Computed values

formula & symmetry & system & theory & remark & result \\
\hline
decomposition of adsorbed CH3CH(CH3)NCHCHNC(CH2)CH3 to adsorbed CH3CH(CH3)NCHCHN and adsorbed CH3CCH2 on Ni/Si-terminated NiSi(111) & - & - & optB88-vdW//rev-vdW-DF2 & not checked against measurements & reaction energy for separately adsorbed reactants and products -0.38 eV \\
an N dangling bond (backed by two Si) near the interface of Si3N4 on Si(001) & - & 0.1 Å into the amorphous Si3N4 from interface 2 & HSE06 & one site in one model; one charge is only metastable; the glass itself may hold the carrier; this method missed its lab check & (+1/0) charge transition level above the Si VBM -0.88 eV; trap level depth Ec − Et for the +1/0 transition, relative to Ec of silicon 2.00 eV; thermodynamic transition level ε(+1/0) relative to the valence band maximum of amorphous Si3N4 0.56 eV; CTL (+1/0) depth below the a-Si3N4 CBM 3.88 eV \\
aqueous-phase Cl2 oxidation of the Si(SiH3)F2-SiH3 cluster model of Si at its Si-Si bond & - & microsolvated by 3 additional waters, etchant at 1 mol L⁻¹, alternative to the lowest-energy path found, oxidation in a single step & DLPNO-CCSD(T)/CBS//B3LYP-D4 plus ωB97M-V/SMD solvation & this method missed its lab check & Gibbs free energy barrier at 25 °C (largest rise from the reactants or any preceding minimum) 81.6 kJ mol⁻¹ \\
aqueous conversion of [In(C2H3N)(H2O)5]³⁺ (octahedral, singlet, ligand bound by 1 N) to [In(C2H3N)(H2O)6]³⁺ (pentagonal bipyramidal, singlet, ligand bound by 1 N) & - & balanced by liquid water; ligand, in any protonation state: acetonitrile & r2SCAN-D4/SMD//B3LYP-D4 with no outer waters & not checked against measurements & ΔG°(25 °C) 15.9 kJ mol⁻¹ \\
low-density a-InGaZnO4 (ρ = 4.75 g/cm³) & - & Ga atom (bonded to 4 O; 2.93 Å from the defect) at interstitial H (charge -1; as a hydroxyl; nearest metals In at 2.5 Å, Zn at 2.5 Å, In at 2.8 Å, Ga at 2.9 Å and In at 3.0 Å) & r²SCAN & not checked against measurements; a learned potential made the glass; metals trap two of the electrons, and in HSE06 such forms are almost never as stable as charge +1; without the cell's charged background, about 0.2 eV higher per unit of positive charge; with the core hole its sign may differ & initial-state ΔBE(Ga 1s) vs. the Ga mean in the defect-free film -0.07 eV; initial-state chemical shift of the Ga 1s XPS binding energy from the same atom's defect-free value 0.03 eV \\
substitutional nitrogen impurity (N_O) in an amorphous oxide of In and Ga in the atomic ratio 2:1 & - & for EF at the conduction band minimum and ½N2 and ½O2 reservoirs, at the oxygen site formerly bound to gallium at 1.92 and 1.94 Å and indium at 2.06 Å & DD-PBE0 & a learned potential made the glass; not checked against measurements, and a related check on crystals missed; a single hole may be bound too weakly; one site in one model & ΔEf (charge 0) 4.21 eV \\
Si(001)-(2×1) surface terminated with hydrogen except at the reaction site & - & band of the bend of SiH bonded to two Si (mixed with the bend of H bonded to two Si; the lower in wavenumber of 2 such; one mode per cell) at the reacting site after the step Cl* + H* → HCl(g) (with both atoms from the first of two neighbouring top atoms that aren't dimerised (SiH-Cl and SiH-H); each site atom also has an outer H), 2.4 nm² surface cell & PBEsol & not checked against measurements; the product may have lower forms; rough, from few k-points & in-plane IR intensity per cell (x + y) 240 km/mol \\
wurtzite AlN & P63mc & Ca on Al's site, net spin 1 μB at charge 0 and 0 μB at charge -1 & DD-r2SCAN & such barriers missed their lab check, and real ones can be far lower & Marcus activation energy for hole capture by the defect in charge state -1 0.14 eV \\
gaseous AlMe2(NMe2) & - & name: (dimethylamido)dimethylaluminium & B2GP-PLYP-D3(BJ)//ωB97X-D3(BJ) & not checked against measurements; the ion is at best metastable & adiabatic electron affinity -0.27 eV; vertical detachment energy (VDE) of the anion 0.40 eV \\
amorphous FeSi2 & - & melt-quenched, begun with parallel moments & r2SCAN on PBEsol geometries & this functional tends to overestimate metals' moments; a learned potential made the glass & DOS at EF 0.23 states/(eV atom); energy above the P4/mmm crystal 0.243 eV/atom \\
gaseous PtI3 & - & name: platinum triiodide & ωB97M-V//ωB97X-D3(BJ) & a ground state's spin is unsure & change in cation energy upon geometry optimization from the neutral structure (cation rearranges) -0.28 eV \\
fcc copper & - & V_Cu-mediated Zn_Cu diffusion, path: the lowest for long-range travel & r²SCAN & a rival form or path lies close; the same calculation in PBEsol missed its lab check & ΔVm (> 0 if the migration barrier rises under compression) 1.7 Å3; dE_m/dε for in-plane biaxial strain, (111) plane (ε > 0 in tension, min. over orientations) -24 meV/%; maximum ∂Em/∂ε_biax over orientations, (111) plane, tensile strain positive -21 meV/%; lowest (signed) strain coefficient of the migration energy among orientations, under uniaxial tension along [100] -60 meV/%; maximum strain derivative of the migration barrier over orientations, uniaxial stress along [100] (tensile strain positive) 27 meV/% \\
reaction of TaCl5 with H2O2 to form Ta(OOH)Cl4 and HCl in the gas phase & - & - & ωB97M-V//ωB97X-D3(BJ) & this method missed its lab check on activation energies & activation enthalpy at 298 K relative to the separated reactants on the singlet surface 10.5 kJ mol⁻¹ \\
amorphous SiO2 with 4.1×10¹⁴ OH/cm² & - & reaction O-H* + MoOCl4 → O-MoOCl3* + HCl at a full inhibitor layer of ethanol (bound by EtOH + OH* → C2H5O* + H2O; 3.4 per nm²), surface cell area 1.45 nm² & optB88-vdW//r2SCAN+rVV10 & not checked against measurements; one patch of a glass that a learned potential made; the slab has a lower form & transition-state energy relative to the separated reactants 1.05 eV; barrier height measured from the adsorbed state 1.91 eV; ETS(inhibited) − ETS(uninhibited), each at its best site 1.47 eV; reaction energy from the separated reactants to the adsorbed products 0.54 eV; energy of the separated products relative to the separated reactants 0.20 eV \\
free-standing (001) slab of monoclinic (P21/c) Hf0.5Zr0.5O2 with 6 cation layers & - & interleaved Hf and Zr planes, each face modified by 1 replacement(s) of one O with 2 Cl per 27 Å² cell & r2SCAN+rVV10 & not checked against measurements; the k-mesh can miss a band edge & ionization energy (IE) on the side with the higher vacuum energy 8.43 eV; ionization energy (IE) on the side with the lower vacuum energy 8.02 eV; EA (higher-vacuum-level surface) 4.54 eV; EEA on the low-vacuum-level side of the slab 4.13 eV; theoretical E_gap (counting any surface states) 3.89 eV \\
bare rutile SnO2(110) & - & reaction Sn* + H(Me2amd)(g) → Sn(Me2amd)* + H* (on O) (Me2amd = N,N'-dimethylacetamidinate) at a top Sn atom (originally bonded to 5 O), 1.29 nm² cell & RPBE//r2SCAN+rVV10 & not checked against measurements; sensitive to the slab's thickness & ligand-uptake reaction energy -1.35 eV \\
gaseous CuBr2 & - & name: copper dibromide & ωB97M-V//ωB97X-D3(BJ) & - & contribution of bromine 4p atomic orbitals to the molecular orbital that loses an electron on vertical ionization 85 %; contribution of copper 3d atomic orbitals to the molecular orbital that loses an electron on vertical ionization 14 %; √⟨r²⟩ of the orbital emptied upon vertical ionization 2.3 Å \\
ligand dissociation Cu(CH3N(CH3)CH2C(CH3)O)* → Cu* + CH3N(CH3)CH2C(CH3)O* on the Al-terminated (001) face of θ-CuAl2 & - & - & rev-vdW-DF2 & the saddle has no imaginary mode on a rigid slab & TS Cu···N distance (bond cleavage) 2.74 Å; net atomic Bader charges summed over the adsorbate in the transition state -2.46 e; ZPE(TS) − ZPE(reactant state) -0.02 eV \\
β-silicon carbide & - & substitutional silver on the silicon site & r²SCAN & - & Q_Bader(Ag), q = 0 0.44 e; Q_Bader(Ag), q = -1 0.39 e \\
isolated neutral Ne–Ir atom pair & - & for the lowest-energy unrestricted determinant found & scalar-relativistic r2SCAN & - & net unpaired electron count at an internuclear distance of 0.25 Å 1; net unpaired electron count at an internuclear distance of 0.3 Å 1; net unpaired electron count at an internuclear distance of 0.35 Å 1; net unpaired electron count at an internuclear distance of 0.4 Å 1; net unpaired electron count at an internuclear distance of 0.45 Å 1; net unpaired electron count at an internuclear distance of 0.5 Å 1 \\
monoclinic hafnium oxide & - & hafnium-site vacancy, total magnetic moment 0 μB for q = -2 and 1 μB for q = -3, metastable configuration at q = -2 & HISS & one charge is never the lowest (negative U); a lower electronic state was found; the carrier changes its orbital on the way; one vibration describes it poorly; from an extrapolated curve; such barriers missed their lab check, and real ones can be far lower & classical electron capture barrier at charge -2 from the configuration coordinate diagram 0.04 eV \\
amorphous Si3N4 with 4.3 NH2 and 4.3 NH per 100 Å² of surface & - & reaction [C2H2N3]* + HfCp(NMe2)3 → NMe2* + [C2H2N3]Hf(C5H5)(NMe2)2 (HfCp(NMe2)3 = (cyclopentadienyl)tris(dimethylamido)hafnium) at a full inhibitor layer of 1,2,4-triazole (bound by triazole + NH2* → C2H2N3* + NH3; 3.4 per nm²), less one molecule per cell,, 1.16 nm² surface unit cell, gas-phase pressure of 10 Pa & transition-state theory on rev-vdW-DF2//r2SCAN+rVV10 & not checked against measurements; a lower path may exist; its edge-sharing tetrahedra may be unusually reactive; one patch of a glass that a learned potential made; the slab has a lower form; with estimated vibrations & log10 k_fwd (k_fwd in s⁻¹, adsorbed reactant) at 250 °C -13.2 \\
the product complex of the gas-phase abstraction Pt(CH3)2(cod) + OH → Pt(cyclo[CH2CH2CHCHCH2CHCHCH])(CH3)2 + H2O & - & doublet; cod: 1,5-cyclooctadiene & ωB97X-D3(BJ) & - & scissile C–H bond distance 2.80 Å; C–H Mayer BO (bond cleaved in the reaction) 0.00; O–H distance (bond formed in the reaction) 0.97 Å; MBO of the O–H bond that forms in the reaction 0.92 \\
amorphous Ga2O3 & - & O atom (bonded to 3 Ga; 2.65 Å from the defect) at an O vacancy holding one H (charge -1; as H on metal; the missing O was bonded to 3 Ga; nearest metals Ga at 1.5 Å, Ga at 1.7 Å, Ga at 2.2 Å, Ga at 2.9 Å and Ga at 3.4 Å) & HSE06 on r2SCAN geometries & such values missed their lab check; a learned potential made the glass; metals trap two of the electrons, and in HSE06 such forms are almost never as stable as charge +1; includes a lasting rearrangement of the glass & nuclear quadrupole coupling constant C_Q of ¹⁷O 5.20 MHz \\